Calculated properties

r²SCAN run on LaHO2 [P2_1/m, no. 11] finished: lowest q = 0 optical phonon frequency ν_opt (minus sign if imaginary) = -173.4 cm⁻¹, orientationally averaged electronic relative permittivity εr,∞ = 3.622, static refractive index n(0) averaged over directions = 1.903 [measured: refractive index 1.798 (at 589 nm, mean index, hydrothermally grown)]
WC run on fluorite-type Sn2Pt finished: density of states within about 0.2 eV of the Fermi energy = 0.356 states/eV per atom, mean magnitude of the group velocity on the Fermi surface = 8.801 10⁵ m/s
HSE run on W3ZrB4 [Pmm2, no. 25] finished: theoretical band gap = 0.00 eV
PBEsol+D3(BJ) run on SrLa2Au [P4mm] (remark: doubtful) finished: mean magnitude of the group velocity on the Fermi surface = 2.685 10⁵ m/s